Simulation summary

compound	symmetry	system	theory	remark	result
Mg6HgS6Se	No. 160	-	DFT-LDA	-	harmonic average of the effective mass of holes over crystal directions 0.416 m₀
BiNbO4	No. 36	+0.75% [010] uniaxial strain	DFT (PBEsol)	-	total energy per atom referenced to zero strain 0.238 meV per atom; uniaxial stress σ (positive in tension) 0.720 GPa
K2RbSc3Te6	No. 8	-	DD-r2SCANH	-	calculated smallest direct gap 2.497 eV
KNaLi2Be4SbP3	No. 8	-	PET-OMAD-S (machine-learned potential)	doubtful: the cell and its end members may not have kept one structure	mixing enthalpy with respect to C2/m KNaLi2Be4P4 and C2/m KNaLi2Be4Sb4 28.42 meV per atom